amorphous InGaZnO4 of low density (4.75 g/cm³), Ga atom (bonded to 4 O; 3.26 Å from the defect) at interstitial H (charge -1; as a hydroxyl; nearest metals In at 2.5 Å, Zn at 2.5 Å, In at 2.8 Å, Ga at 2.9 Å and In at 3.0 Å) by DFT (r2SCAN) (remark: not checked against measurements; a learned potential made the glass; metals trap two of the electrons, and in HSE06 such forms are almost never as stable as charge +1; without the cell's charged background, about 0.2 eV higher per unit of positive charge; with the core hole its sign may differ) → initial-state Ga 1s binding-energy shift (relative to its element's mean in the defect-free film) -0.09 eV, initial-state Ga 1s binding-energy shift (relative to the same atom without the defect) -0.15 eV